Mg2PtO4 (space group Imma) by r²SCAN shifted to the HSE06 gap => long-wavelength index of refraction 2.07, ε_inf 4.27, n at 589 nm 2.13, Δn (long-wavelength limit) 0.153, double refraction for 589 nm light 0.166, Abbe value 24
Sc5Pd2Bi (space group I4/mcm) by r²SCAN => interband imaginary permittivity ε″ at 0.5 eV 84, interband imaginary permittivity ε″ at 0.75 eV 49, interband imaginary permittivity ε″ at 1 eV 37, interband imaginary permittivity ε″ at 1.25 eV 25, interband imaginary permittivity ε″ at 1.5 eV 20, interband imaginary permittivity ε″ at 2 eV 11